LAK on r2SCAN geometries predicts that an In atom (bonded to 5 O; 3.42 Å from the defect) at an O vacancy holding one H (charge +1; as H on metal; the missing O was bonded to 3 In and 1 Zn; nearest metals In at 2.0 Å, In at 2.4 Å, In at 2.5 Å, Zn at 2.9 Å and In at 3.4 Å) in amorphous In-Ga-Zn oxide (In:Ga:Zn = 5:1:3) (remark: such values missed their lab check, which had only other elements; a learned potential made the glass; the structure isn't a minimum in HSE06) has a ¹¹⁵In NQCC (C_Q) of 227 MHz. PBEsol ΔSCF on r2SCAN+rVV10 geometries gives a Cl atom (bonded to 2 Zn of the surface) of reacted SiMe3Cl (split into C3H9Si (on O) and Cl (on Zn)) on bare amorphous InGaZnO4 (coverage 0.86 per nm²) (remark: its lab check passed, but had no case like this; one small patch, and a learned potential made the glass; other products may be lower) a Cl 2p3/2 BE (vs. E_vac of the adsorbate-free surface, one-point calibration to experiment) of 204.64 eV. HSE06 + transition-state theory with a kT/h prefactor predicts that a regular Al-O bond near the interface of amorphous Al2O3 on amorphous InGaZn4O7 (1.3 Å into the amorphous Al2O3 from interface 2, total charge 0, reaction: among the atoms of Al-O + HF, a step that breaks Ga-O, In-O, Zn-F, Zn-O, O-Al, O-H, Al-O and Al-O and forms In-O, Zn-O, O-Al, O-H, O-Al, Al-O, Al-F and Al-F) (remark: one path at one site in one model; a more direct path may be much lower; more than one step, with one saddle converged; not checked against measurements) has a log10(k_forward [s⁻¹]), ZPE included, at 125 °C of -8.4, a log10(k_forward [s⁻¹]), ZPE included, at 400 °C of 0.6, a log10 of the ZPE-corrected reverse rate constant in s⁻¹ at 125 °C of -3.0 and a log10 of the ZPE-corrected reverse rate constant in s⁻¹ at 400 °C of 3.7. ωB97M-V//ωB97X-D3(BJ) predicts that the homogeneous gas-phase silylation step ZnCl2 + SiHCl3 → Zn(SiCl3)Cl + HCl has a quantum tunnelling correction factor at 100 °C from the Eckart model for the highest transition state of 1, a quantum tunnelling correction factor at 200 °C from the Eckart model for the highest transition state of 1, a quantum tunnelling correction factor at 300 °C from the Eckart model for the highest transition state of 1 and a quantum tunnelling correction factor at 400 °C from the Eckart model for the highest transition state of 1. r2SCAN+rVV10//rev-vdW-DF2 gives SiI2N(CH3)2* decomposition to SiIN(CH3)2* + I* on the Si termination of C49-TiSi2(021) in the a < c < b cell setting (remark: not checked against measurements) an energy of reaction with all species adsorbed separately of -0.82 eV. r2SCAN+rVV10//rev-vdW-DF2 predicts that CH3O* → HCHO* + H* on Cu(111) (remark: not checked against measurements) has an energy of reaction with all species adsorbed separately of 0.90 eV. r2SCAN+rVV10 + harmonic transition-state theory on rescaled r2SCAN geometries and vibrations gives N migration by the interstitial mechanism in PtAl2 (Fm-3m) (under 1 bar of N2, as if the solution stayed dilute and no compound formed) (remark: not checked against measurements; a lower, broken-up form of the interstitial isn't counted) a base-10 logarithm of the permeability in atoms per meter per second at 100 °C of -3.8, a base-10 logarithm of the permeability in atoms per meter per second at 400 °C of 6.1 and a base-10 logarithm of the permeability in atoms per meter per second at 800 °C of 10.7. scalar-relativistic LDA gives an isolated neutral Y–Zr atom pair (lowest electronic state found, head-on collision, by centre-of-mass energy) (remark: not checked against measurements) a closest-approach distance at 1 eV of 1.834 Å, a closest-approach distance at 3 eV of 1.762 Å, a closest-approach distance at 10 eV of 1.619 Å, a closest-approach distance at 30 eV of 1.418 Å, a closest-approach distance at 100 eV of 1.154 Å and a closest-approach distance at 300 eV of 0.905 Å.